NiAlSi in P42/mmc by DFT-r2SCAN => density 4.58 g/cm^3, decomposition energy ΔE_d (compound minus competing phases) 28 meV atom⁻¹, cohesive energy E_c 4.80 eV per atom, N(E_F) 0.25 per eV per atom
Sr3HgHf2Zr2O12 in R-3, #148 by DFT-r2SCAN => density 7.28 g/cm^3, decomposition energy ΔE_d (compound minus competing phases) 45 meV atom⁻¹, cohesive energy E_c 6.48 eV per atom
Ru4Ge3Si in R3, no spin by DFT-r2SCAN => density 9.64 g/cm^3, cohesive energy E_c 5.53 eV per atom
Tl2PbO2 in Cm, #8 by rev-vdW-DF2 => density 10.02 g/cm^3, N(E_F) 0.016 per eV per atom